cobalt boride (Co₄B₃) [C2/c, #15], neutral cobalt-on-boron antisite defect (9-fold site), 42-atom cell, B-rich
functional: SevenNet-l3i5 (machine-learned potential)
formation energy: 3.73 eV